| Crystal | Symmetry | Method | Enthalpy of formation [eV atom⁻¹] |
|---|---|---|---|
| Ag1 Sb1 Sn2 | P4/mmm | DFT (r2SCAN) | 0.25 |
| In2GaAlSbAs2P | Cm | rMS-RPBEl | -0.24 |
| MgHfZnGa | Pmmm | DFT (r2SCAN) | -0.30 |
| S4 Se2 Sn2 Te1 | C2 | r²SCAN+D3(BJ) | -0.35 |